Computed values

Q: What does PET-MAD-S 1.6 (machine-learned potential) give for AlAs$_{3}$GaIn in P3m1 (remark: without LO-TO splitting)?
A: The highest Γ-point phonon frequency is 378 1/cm.

Q: What does HSEsol give for S$_{8}$SnTi$_{2}$Zr in P2 (remark: doubtful: the step to a band edge, which was taken from another method's bands, may not hold here)?
A: The calculated band gap is 0.68 eV.

Q: What does DFT (PBE) give for AlCuN$_{2}$Rb in P$\bar{4}$m2 ((001)-plane biaxial strain: +0.5%)?
A: The density of states within about 0.2 eV of the Fermi energy is 0.512 states/eV per atom, the spin polarization near E$_{F}$ is 26.95 %, the largest single-site spin moment (m$_{max}$) is 0.272 Bohr magnetons and the strain energy is 0.202 meV atom⁻¹.

Task: estimate the DFT (PBE) result for lithium hexafluoroferrate (Li$_{3}$FeF$_{6}$) in R$\bar{3}$.
Answer: average volume per atom 10.9 Å³ per atom